First-principles data

HISS gives Si dangling bond back-bonded to two Si and one O near the SiO2/Si(001) interface (1.2 Å into the Si from interface 1, total charge +1, reaction: Si-H + H in a bond of the channel → bare Si + H2) (remark: one path at one site in one model; the reactants have a lower arrangement; the same calculation in HSE06 missed its lab check) an initial-state energy relative to the isolated neutral dangling bond, gas-phase H2 and a hole at the Si valence-band maximum of -0.96 eV.